Computed values

- Pb4SSeTe2 [C2/m]: MACE-MPA-0 (machine-learned potential) lowest optical phonon at the zone centre (negative if imaginary) 25.93 cm⁻¹
- AlGaSe3 [Cm]: MACE-MPA-0 (machine-learned potential) lowest optical phonon at the zone centre (negative if imaginary) 54.62 cm⁻¹
- WZr2TiSi4 [Pmm2]: MACE-MPA-0 (machine-learned potential) lowest optical phonon at the zone centre (negative if imaginary) 44.91 cm⁻¹
- Ga6P5As [P3m1], +2.25% shear deformation between [0001] and [1-100]: GGA-PBEsol lowest optical phonon at the zone centre (negative if imaginary) 44.51 cm⁻¹
- SnCaS2 [R-3m]: GGA-PBEsol lowest optical phonon at the zone centre (negative if imaginary) 80.54 cm⁻¹
- hafnium germanate [Cmmm]: MACE-MPA-0 (machine-learned potential) lowest optical phonon at the zone centre (negative if imaginary) 134.4 cm⁻¹
- ferroelectric lithium niobate [R3c], under 3 GPa pressure: GGA-PBE lowest optical phonon at the zone centre (negative if imaginary) 141.4 cm⁻¹
- Zn2HgCd3Te6 [P3m1]: PET-MAD-S 1.6 (machine-learned potential) lowest optical phonon at the zone centre (negative if imaginary) 14.44 cm⁻¹
- BeSO4 [F-43m]: GGA-PBE lowest optical phonon at the zone centre (negative if imaginary) -137.9 cm⁻¹
- NiFe2Co [P-6m2]: MEAM (force field) lowest optical phonon at the zone centre (negative if imaginary) 95.52 cm⁻¹
- Au2BiAlO4 [P-3m1]: MACE-MPA-0 (machine-learned potential) lowest optical phonon at the zone centre (negative if imaginary) 35.15 cm⁻¹
- rubidium chloride [P63/mmc]: LDA lowest optical phonon at the zone centre (negative if imaginary) 37.30 cm⁻¹
- cassiterite (tin dioxide), biaxial ε_∥ = +1.5%, (110) plane: r²SCAN lowest optical phonon at the zone centre (negative if imaginary) 133.8 cm⁻¹
- BeBrCl [Pbam], under uniaxial strain of -2% in the [001] direction: PBE+D3(BJ) lowest optical phonon at the zone centre (negative if imaginary) 32.26 cm⁻¹, mean electronic relative permittivity 2.872, long-wavelength refractive index (mean over directions) 1.695
- Ti2W2C3N [Fmm2]: MACE-MPA-0 (machine-learned potential) lowest optical phonon at the zone centre (negative if imaginary) 138.3 cm⁻¹
- Al5P3As2 [I-4m2], biaxial ε_∥ = -0.75%, (110) plane: GGA-PBEsol lowest optical phonon at the zone centre (negative if imaginary) 78.83 cm⁻¹, mean electronic relative permittivity 8.737, long-wavelength refractive index (mean over directions) 2.956